{"compound": "chalcostibite CuSbS2", "space_group": "Pnma", "system": "-3.6% uniaxial strain along [010], other dimensions held", "method": "PBEsol", "hole eff. mass (directional harmonic avg.) [m₀]": 0.768, "strain energy [meV atom⁻¹]": 10.07, "uniaxial stress (tension positive) [GPa]": -4.493}
{"compound": "CoCu4In3", "space_group": "P3m1, No. 156", "method": "PBEsol", "net magnetization [μB per atom]": 0.22}